Computed values

DFT-PBEsol predicts that Mg3CdZn3O7 in R3m (+1.2% biaxial strain in the (0001) plane) has a hole mass (harmonic mean over directions) of 0.600 m_e, an energy relative to the unstrained cell of 2.301 meV/atom and a mean in-plane stress, positive in tension of 2.622 GPa.

DFT (LDA) predicts that VCr7 in I4/mmm has a density of states within about 0.2 eV of the Fermi level of 0.621 states/eV per atom.

PET-OMat-S (machine-learned potential) predicts that Fe5Mn6Ge in Immm has a bulk modulus of 114 GPa.

MACE-MPA-0 (machine-learned potential) predicts that RuNiF6 in R-3 has a lowest optical phonon at the zone centre (negative if imaginary) of 113.2 cm⁻¹.

DFT-PBEsol gives orthorhombic zinc germanium dinitride in Pna2_1 (+2% uniaxial strain along [001]) a hole mass (harmonic mean over directions) of 0.474 m_e, an energy relative to the unstrained cell of 4.554 meV/atom and a uniaxial stress, positive in tension of 6.589 GPa.

DFT-HSE06 predicts that CsYHgSe3 in Cmcm (+1.5% uniaxial strain along [010], other dimensions held) has a mean distance to the nearest neighbour of 2.860 Å, a shortest distance from Cs to its first shell of neighbours of 3.729 Å and a longest distance from Cs to its first shell of neighbours of 4.275 Å.

DFT-r2SCAN gives La2Au2AlInGa4 in Pmm2 a bulk modulus of 87 GPa.

DFT (LDA) gives Ca5Pb4Al in P4/mmm (at 2 GPa) a volume of 26 Å³ per atom.

mBEEF gives Mg2Pt2Ga in Immm a density of states within about 0.2 eV of the Fermi level of 0.297 states/eV per atom.

PBEsol+D3(BJ) gives RbMgSb in P4/nmm a mean electron mass of 0.24 electron masses.

HISS gives Sc3Cu3SeS5 in P31m a mean electron mass of 0.84 electron masses.

HSE06+D3(BJ) predicts that alpha-Bi2SeO5 has a calculated smallest direct gap of 4.099 eV.

PET-MAD-S 1.6+D3(BJ) (machine-learned potential) gives MgHg2ZnTe4 in R3m (R3m order with 30% unlike pairs) a volume of 33 Å³ per atom.

DFT-PBEsol predicts that Ag3Cu2F7 in I4/mmm (at 16 GPa) has a volume of 11 Å³ per atom.

DFT-r2SCAN predicts that LaCu2BiS4 in P2/m (remark: doubtful) has a hole mass (harmonic mean over directions) of 0.269 m_e.

r2SCAN+rVV10 predicts that Cr4BC in P4/mbm has an energy of formation of 0.0 eV per atom.

MACE-MPA-0 (machine-learned potential) predicts that PbPtO3 in Cmcm has a shear modulus (Hill average) of 32.58 GPa, a Young's modulus (Hill average) of 86.45 GPa, a Poisson's ratio (Hill average) of 0.327, a longitudinal speed of sound in a polycrystal of 3.428 km/s, a transverse speed of sound in a polycrystal of 1.739 km/s and an elastic Debye temperature of 241.4 K.

DFT-r2SCAN predicts that CaPdNiGa2 in I-4m2 (at 2.5 GPa) has a density of states within about 0.2 eV of the Fermi level of 0.494 states/eV per atom.

DFT-HSE06 gives Mg2ZnHgSSe3 in Pm a calculated band gap of 1.8 eV.

DFT-r2SCAN predicts that Y3PS2 in C2/c has a calculated band gap of 0.0 eV.

rigid-ion Morse (force field) predicts that Al2ZrO5 in Cmcm has a bulk modulus of 200 GPa.

DFT-HSE06 gives strontium acetylide in C2/m a density of 3.184 g/cm³, a mean distance to the nearest neighbour of 1.751 Å, a lattice constant a of 7.634 Å, a lattice constant b of 4.100 Å, a lattice constant c of 7.810 Å and a β of the conventional cell of 107.7 °. In the lab, SrC2 (I4/mmm) shows a density of 3.26 g/cm³ (X-ray density).

DD-RSH-CAM gives LaGaWO6 in P312 a calculated smallest direct gap of 5.446 eV.

DFT-PBEsol gives Mg2HgZnSeTe3 in Pmm2 (remark: without LO-TO splitting) a top optical phonon of 281 cm⁻¹.